Simulation summary

- LaLuO3 in P63/mmc: DFT-PBEsol Debye temperature derived from elastic moduli 373.4 K